Simulation summary

At the rev-vdW-DF2 level, IrO* + * → Ir* + O* on Ir(211), with * a surface site (remark: the barrier may be too low, as DFT didn't follow the whole path) shows an iridium-oxygen distance in the activated complex (bond being broken) of 2.99 Å, a rigid-slab imaginary frequency at the first-order saddle point, given as a positive number of 182 cm^-1, a Bader charge on the adsorbate in the transition state (net) of -0.77 e and a ZPE(TS) − ZPE(reactant state) of -0.02 eV.
According to rev-vdW-DF2, the reaction Ir(acac)2* → Ir(acac)* + acac* on Al/Ir-terminated IrAl(110) (acac: acetylacetonate) (remark: DFT didn't follow the whole path) has an iridium-oxygen distance in the activated complex (bond being broken) of 2.10 Å, a rigid-slab imaginary frequency at the first-order saddle point, given as a positive number of 141 cm^-1, a Bader charge on the adsorbate in the transition state (net) of -1.43 e and a ZPE(TS) − ZPE(reactant state) of -0.04 eV.